P42/nmc tetragonal Hf₀.₅Zr₀.₅O₂, Ga on 12.5% of cation sites, compensating O vacancies on 3.12% of O sites, in-plane lattice fixed to the polar phase's (111) plane at 0% biaxial strain, most stable orientation of this phase, one Hf₁₄Zr₁₄Ga₄O₆₂ special quasirandom structure; r2SCAN+rVV10 (remark: the tetragonal cell is distorted, and is tetragonal only on average); effective coordination number of O 3.2; mean bond length of O 2.106 Å
non-polar orthorhombic (Pbcn) HfO2 with Sc on 12.5% of the cation sites and Ta on 12.5% of the cation sites, stress-free, one quasi-random Hf24Sc4Ta4O64 cell; r2SCAN+rVV10; effective coordination number of O 2.9; mean bond length of O 2.066 Å